Calculated properties

Crystal & Space group & Method & Remark & Result \\
\hline
tetragonal SnRu$_{4}$Sc$_{2}$Te(112) & P4/mmm, No. 123 & r2SCAN & - & electron work function 4.0 eV \\
hexagonal CaNaP & P-62m, No. 189 & GW (G0W0@r2SCAN) & - & theoretical E$_{g}$ 2.6 eV \\
monoclinic Ca$_{2}$BaLi$_{4}$Si$_{2}$N$_{6}$(001) & C2/m, No. 12 & r2SCAN & perhaps lowered by a distortion & surface energy 0.8 J/m2 \\
tetragonal VNbO$_{5}$ & P4/n, No. 85 & DD-r2SCANH with spin-orbit coupling & - & theoretical E$_{g}$ 3.9 eV \\